According to PBEsol on rescaled r2SCAN geometries, a free-standing 5.01 nm thick (100) film of Ir (Fm-3m) (26 atomic layers) (remark: not checked against measurements) has an excess energy over the bulk crystal (0 K) of 0.116 eV/atom and an excess energy per nominal surface area (0 K) of 3.29 J/m².
At the r2SCAN with half a core hole level, an O atom (of a hydroxyl; neighbours Ga at 2.08 Å (which has 5 O), Ga at 2.10 Å (5 O), Ga at 2.14 Å (5 O); H at 0.970 Å; 0.97 Å from the defect) at interstitial H (charge +1; as a hydroxyl; nearest metals Ga at 2.5 Å, Ga at 2.5 Å, Zn at 2.5 Å, Zn at 2.5 Å and Ga at 2.6 Å) in amorphous Ga-Zn mixed oxide with a molar Ga-to-Zn ratio of 5:1 (remark: such values missed their lab check; a learned potential made the glass; includes a lasting rearrangement of the glass) shows a shift of the onset of the O K-edge absorption (relative to the same atom without the defect) of 1.96 eV and a shift of the centroid of the O K-edge absorption (relative to the same atom without the defect) of 1.23 eV.
At the r2SCAN on HSE06 geometries level, the O-Hf pair (O_N–Hf_Si) in beta-silicon nitride (charge 0, spin 1/2, on the N site with 3 Si at a mean 1.73 Å, about Cs symmetry, nucleus: N with 3 Si at 1.73 to 1.75 Å, 3.21 Å from the atom with the most spin) (remark: this charge is never the stable one) shows a quadrupole coupling eQVzz/h of ¹⁴N of -2.10 MHz and a net spin on the atom (in its Voronoi cell) of 0.047 electrons.
According to r2SCAN on r2SCAN+rVV10 geometries, a Mo atom (bonded to 2 O and 2 Cl, and to F of the surface) of intact adsorbed MoO2Cl2 on AlN(0001) with 0.75 F per top-layer Al atom (coverage = 1.00/nm2) (remark: the slab has an unscreened polarization field; a bond of the surface opens) has a Bader charge of Mo (ground state) of 2.55 e.
At the LAK on r2SCAN geometries level, an O atom (bonded to 1 In, 1 Ga and 2 Zn; 2.76 Å from the defect) at interstitial H (charge -1; as H on metal; nearest metals Zn at 1.6 Å, In at 1.9 Å, Zn at 2.4 Å, Zn at 2.5 Å and Ga at 2.9 Å) in amorphous multicomponent oxide with In, Ga and Zn cations in a mole ratio of 2:1:3 (remark: such values missed their lab check; a learned potential made the glass; usually not the lowest form at this charge) shows a quadrupole coupling C_Q of ¹⁷O of -3.00 MHz.
At the transition-state theory on rev-vdW-DF2//r2SCAN+rVV10 level, the reaction In(CH3)2* → InCH3* + CH3* (decomposition of an adsorbed fragment; the group's CH3 moves to a surface In atom that is bonded to its site, and its In atom bonds to a surface In atom that is bonded to its site) at two bonded surface atoms (In-CH3 and P-In(CH3)2) on otherwise clean InP(110) surface (in-plane supercell area 1.47 nm²) (remark: r2SCAN+rVV10 missed its lab check on barriers; the surface rearranged as it relaxed) shows a log10 of the rate constant of crossing the barrier in s⁻¹ (from the start of the path, 400 °C) of 8.6, a log10 of the rate constant of crossing the barrier in s⁻¹ (from the start of the path, 550 °C) of 9.4 and a log10 of the rate constant of crossing the barrier in s⁻¹ (from the start of the path, 700 °C) of 9.9.
According to r2SCAN meta-GGA, a Ga atom (bonded to 4 O at 1.84 to 1.87 Å) in amorphous In-Ga-Zn oxide (In:Ga:Zn = 4:1:1) (defect-free, quenched sample 7) (remark: such values missed their lab check; a learned potential made the glass) has a quadrupole coupling C_Q of ⁷¹Ga of -17.9 MHz and a field-gradient asymmetry η of 0.66.
According to DD-r2SCAN, Ca on Ga's site next to a vacancy of Ga in wurtzite GaN (P63mc) (net spin 1 μB at charge -1 and 2 μB at charge -2, in a metastable form at charge -2) (remark: one charge is never the lowest (negative U); the pair isn't bound at some charges; such values missed their lab check) has a vertical photoionization energy (electron release from charge -2) of 1.42 eV and a vertical emission energy if radiative (hole capture at charge -2) of 2.27 eV.
According to r2SCAN+rVV10//rev-vdW-DF2, on Pt(111), the step SiHOC(CH3)(CHC(CH3)(O))(a) → acac(a) + SiH(a) (acac: acetylacetonate) (remark: not checked against measurements) has a reaction energy (each species adsorbed separately) of 0.65 eV.
According to r2SCAN with HSE06 band edges, a K substitutional on Dy (K_Dy) in cubic dysprosium oxide (substitutional 8a site bonded to 6 O, mean bond length at the site 2.28 Å, chemical-potential limit that minimises the formation energy, μ_K − μ_K(elemental) = -1.84 eV, μ_Dy − μ_Dy(elemental) = -7.83 eV) (remark: the guest's 4f shell is frozen; not checked against measurements) has a formation energy with Fermi level at valence band top (charge -2) of 6.29 eV and a formation energy with Fermi level in mid gap of 0.84 eV.
At the LDA + Landauer transport level, Mn_Si substitutional defect at the Σ9 (221)/[1-10] symmetric tilt GB in fluorite CoSi2 (solute coverage of 2.36 nm⁻²) (remark: the same calculation in r2SCAN missed its lab check on pure metals' clean boundaries; what a magnetic solute adds depends strongly on the functional; may not be converged) shows a specific resistance of one spin channel alone (spin up) of 5.16 fΩ m² and a specific resistance of one spin channel alone (spin down) of 5.48 fΩ m².
According to r2SCAN meta-GGA, Cu_i at the 90° Al-core Shockley partial in aluminum arsenide (F-43m, #216) (Burgers vector 1/6⟨112⟩, line along ⟨110⟩, glide plane (111), core structure: glide set, with the double-period reconstruction, one defect per 16.1 Å of line) (remark: this method missed its lab check in Si; includes the potential of a charged line, which depends on the cell) has a binding energy to the dislocation (positive if they attract, charge +1) of 1.04 eV.
At the HSE06 hybrid DFT level, a Si dangling bond (backed by three Si, a model of the Pb1 centre) near the interface of SiO2 on Si(001) (0.6 Å into the Si from interface 2, total charge 0, reaction: Si-H + H2S → Si-SH + H2) (remark: one path at one site in one model; the reactants have a lower arrangement; not checked against measurements) shows an energy of the initial state relative to the neutral passivated site alone and H2S in the gas of 1.22 eV.
According to DD-r2SCAN, an interstitial F atom (F_i) in α-quartz silica (net magnetization 0 μB (q = +1), 1 μB (q = 0), metastable geometry for q = 0) (remark: the same atoms are lower as another defect; a lower electronic state was found; such values missed their lab check) has a vertical emission energy if radiative (electron capture at charge +1) of 2.79 eV and a vertical photoionization energy (hole release from charge +1) of 7.79 eV.
At the r2SCAN meta-GGA level, an In atom (bonded to 4 O at 2.00 to 2.10 Å) (the higher in coupling of 2 such) in amorphous multicomponent oxide with In, Ga and Zn cations in a mole ratio of 2:1:2 (non-defective cell, melt-quench realization 6) (remark: such values missed their lab check, which had only other elements; a learned potential made the glass) shows a quadrupole coupling C_Q of ¹¹⁵In of 243 MHz and a field-gradient asymmetry η of 0.53.
According to PBEsol on r2SCAN geometries, Ca diffusing by the vacancy mechanism in Ni2Al3 (P-3m1, #164) (replacing aluminum, with an aluminum-site vacancy as its partner) (remark: the same calculation in r2SCAN missed its lab check) has an activation energy of diffusion at a fixed vacancy concentration of 0.45 eV.